DFT results

W on the Cr site in barium chromate(V) [#166] (1 in 4) was studied in LDA, where its density of states within about 0.4 eV of the Fermi level equals 0.304 states/eV per atom, its spin polarisation near the Fermi level equals 95.46 %, its net spin moment of the cell equals 4.001 μB and its largest spin moment on one atom equals 1.179 μB.

In on the Bi site in Bi2CuY6 [#157] (1 in 6) was studied in GGA-PBEsol (remark: doubtful: two programs disagree under PBEsol), where its density of states within about 0.4 eV of the Fermi level equals 1.229 states/eV per atom and its net spin moment of the cell equals 7.725 μB.